First-principles data

Compound & Space group & Case & Theory & Remark & Result \\
\hline
Y$_{3}$NiCu$_{2}$Al$_{3}$ & P31m, no. 157 & $\mathrm{V_{Al}}^{0}$, 27-site supercell & DFT-HSE06 & - & density of electronic states g(E) within roughly 0.4 eV on either side of the Fermi level 0.544 states/eV per atom \\
MgZr$_{3}$C$_{2}$ & P6$_{3}$/mmc, no. 194 & $\mathrm{N_{C}}$, 1 out of 12 & DFT-r2SCAN & - & substitutional energy -1.87 eV \\
Si$_{4}$C$_{3}$Ge & Amm2, no. 38 & $\mathrm{As_{Ge}}$, 1 out of 4 & DFT-r2SCAN & - & unit cell dimension a 3.151 Å; lattice parameter b 6.658 Å; lattice parameter c 9.461 Å; ⟨d⟩ from the doped site to its 4 NNs 2.264 Å; relative change in volume per atom -1.537 % \\
Nb$_{3}$Mo$_{3}$CoCu & R3, no. 146 & $\mathrm{Li_{Cu}}$, 1 out of 4 & PBEsol+DMFT & - & maximum long-time d-shell magnetic moment in the paramagnetic phase 0.438 Bohr magnetons; largest instantaneous d-shell magnetic moment 1.788 Bohr magnetons \\
Sc$_{4}$CSeS$_{2}$ & Cmmm, no. 65 & - & DFT-r2SCAN & - & V/N 17.1 Å³/atom \\
Cu$_{4}$Zn$_{2}$SnGeSe$_{8}$ & Amm2, no. 38 & - & HSE12 & doubtful: it includes the strain energy of another functional's geometry & ΔH$_{mix}$ relative to Cu$_{2}$ZnSnSe$_{4}$ (I$\bar{4}$2m) and Cu$_{2}$ZnGeSe$_{4}$ (I$\bar{4}$2m) 4.100 meV atom⁻¹ \\
InSbGeTe4 & R3m & sheet, 1 layer & DFT (LDA) & - & energy of cleavage 0.31 J m-2 \\
Sc$_{5}$Ge$_{3}$ & P6$_{3}$/mcm, no. 193 & $\mathrm{Zr_{Sc}}$ (8-fold site), 1 out of 20 & DFT-HSE06 & doubtful: it includes the strain energy of another functional's geometry & substitutional energy 0.28 eV \\
Y2Sc4P2As3Sb & Cm & - & r2SCAN-L & - & density of electronic states g(E) within roughly 0.4 eV on either side of the Fermi level 0.127 states/eV per atom \\
tetragonal U$_{3}$Si(101) slab & - & film 9.7 angstroms in thickness & MACE-MPA-0 (machine-learned potential) & - & γ$_{surf}$ 1.62 J m-2 \\
Nb$_{2}$W$_{2}$Mo(110) slab & Fmm2, no. 42 & film 9.1 angstroms in thickness & HISS & - & E$_{vac}$ − E$_{F}$ 3.98 eV \\
TiRu2Ni2Al3 & Cm & Sc substituting for Ti, 1 in 4 & DFT-PBEsol & doubtful: it relaxed to a cell whose proportions differ from the given one's by over 8% & density of electronic states g(E) within roughly 0.4 eV on either side of the Fermi level 0.428 states/eV per atom \\
Mg$_{4}$Rh$_{2}$Ag$_{3}$(10$\bar{1}$0) slab & P$\bar{3}$m1, no. 164 & film 11.5 angstroms in thickness & mBEEF & - & density of electronic states g(E) within roughly 0.2 eV on either side of the Fermi level 0.374 states/eV per atom \\
SnGe4 & I41/a & (101) surface, 9.9 Å film, hydrogen-capped & PBEsol+D3(BJ) & doubtful: it includes the strain energy of another functional's geometry & γ (relative to bulk and molecular H$_{2}$) 0.645 J m-2 \\
MgCd2Te3 & Cc & Pb substituting for Cd (site 2 of 2), 1 in 12 & AM05 & doubtful: it includes the strain energy of another functional's geometry & substitutional energy 0.59 eV \\
Au$_{3}$Sb$_{2}$ & - & slab cut parallel to the (0001) plane, roughly 8 Å in thickness, outermost Au sites occupied by Pt & DFT-r2SCAN & - & density of electronic states g(E) within roughly 0.2 eV on either side of the Fermi level 0.521 states/eV per atom \\